When PrSbO$_4$ (#14) (at 300 K) is calculated with r2SCAN, the κ$_L$,a is 2.3 W/m·K, the κ$_{lat}$ (b axis) is 4.1 W/m·K and the κ$_{lat}$ (c axis) is 4.9 W/m·K.

When Sr$_6$Cr$_9$O$_2$S$_{22}$ (#148) (at 300 K) is calculated with r2SCAN (remark: metallic, and in good metals electrons carry most of the heat; the lattice part leaves out scattering by electrons, so may be too high), the κ$_L$,a is 1.1 W/m·K, the κ$_{lat}$ (b axis) is 1.1 W/m·K and the κ$_{lat}$ (c axis) is 0.93 W/m·K.

When Mg14CoMnO16 (P4/mmm) (at 600 K) is calculated with r2SCAN+U, the κ$_L$,a is 13 W/m·K, the κ$_{lat}$ (b axis) is 13 W/m·K and the κ$_{lat}$ (c axis) is 13 W/m·K.

When the copper chromium hafnium sulfide CuCrHfS$_4$ (#74) (at 300 K) is calculated with r2SCAN, the κ$_L$,a is 7.1 W/m·K, the κ$_{lat}$ (b axis) is 7.5 W/m·K and the κ$_{lat}$ (c axis) is 5.8 W/m·K.

When CaGeSiO$_5$ (#15) (at 600 K) is calculated with r2SCAN, the κ$_L$,a is 3.5 W/m·K, the κ$_{lat}$ (b axis) is 4.1 W/m·K and the κ$_{lat}$ (c axis) is 3.6 W/m·K.

We ran r2SCAN on the magnesium gallium fluoride MgGaF$_5$ (#19) (at 600 K) and found that its κ$_L$,a is 2.5 W/m·K, its κ$_{lat}$ (b axis) is 2.7 W/m·K and its κ$_{lat}$ (c axis) is 1.7 W/m·K.

We ran r2SCAN on Sr$_3$P$_6$O$_6$N$_8$ (#147) (at 600 K) and found that its κ$_L$,a is 2.4 W/m·K, its κ$_{lat}$ (b axis) is 2.4 W/m·K and its κ$_{lat}$ (c axis) is 1.3 W/m·K.

When the bismuth nickel platinum oxide Bi$_2$NiPtO$_6$ (#146) (at 300 K) is calculated with r2SCAN+U, the κ$_L$,a is 4.7 W/m·K, the κ$_{lat}$ (b axis) is 4.7 W/m·K and the κ$_{lat}$ (c axis) is 5.3 W/m·K.